First-principles data

Calculations on an O atom (in a molecule with no bond to the surface; bonded to C and Si; accepting an H bond from O; one of 4 alike) of intact adsorbed Si(OEt)4 on (101) surface of α-cristobalite SiO2 with a single-silanol density of 4.9 nm⁻² (coverage 0.61 per nm²) with r²SCAN+rVV10 yield an oxygen–carbon bond length of 1.45 angstrom, an oxygen–silicon bond length of 1.63 angstrom, an accepted H-bond length (H···acceptor, O donor) of 2.08 angstrom and a z coordinate relative to the highest non-hydrogen atom of the slab without adsorbate of 1.9 angstrom.
With RPBE + transition-state theory with r²SCAN vibrations, we obtain for Pt2Al3 (P-3m1, trigonal) (0.2 at.% excess Pt) (remark: the same calculation in r2SCAN missed its lab check on diffusion in compounds; a lower path may exist) an Ea(Df.u., ∥ c, 300 °C) for net transport of whole formula units, non-tracer of 1.70 eV, a log10[Df.u. (cm² s⁻¹)] for net mass transport, not tracer diffusion, at 100 °C, ∥ c of -29.8, a log10[Df.u. (cm² s⁻¹)] for net mass transport, not tracer diffusion, at 300 °C, ∥ c of -21.8 and a log10[Df.u. (cm² s⁻¹)] for net mass transport, not tracer diffusion, at 400 °C, ∥ c of -19.6.
Calculations on the gas-phase dissociative ionization e⁻ + SnMe3Ph → SnMe2Ph + CH3⁺ + 2 e⁻ with ωB97M-V//ωB97X-D3(BJ) (remark: not checked against measurements) yield a 0 K thermochemical threshold energy of 12.70 eV.
Calculations on Zn-Zr co-doped wurtzite AlN with 16.7% Zn and 16.7% Zr on the cation sites (stress-free, one quasi-random Al32Zn8Zr8N48 cell) with HSE06 (remark: the same calculation in r2SCAN+rVV10 missed its lab check) yield a basal-plane high-frequency permittivity ε∞,11, 3 ∥ c of 4.97 and a high-frequency dielectric constant parallel to the c axis of 5.14.